Calculated properties

Mg4HfSnO8 (magnesium hafnium tin oxide) (C2/m)
functional: r2SCAN meta-GGA
volume: 11.6 Å^3/atom

SnSi2O6 (C2)
functional: r2SCAN meta-GGA
volume: 14.0 Å^3/atom

Ti2TaW3 (P3m1), +1.6% biaxial strain in the (0001) plane
functional: GGA-PBEsol
volume: 16.3 Å^3/atom

Sc4YInN6 (C2/m)
functional: PET-MAD-S 1.6 (machine-learned potential)
volume: 12.1 Å^3/atom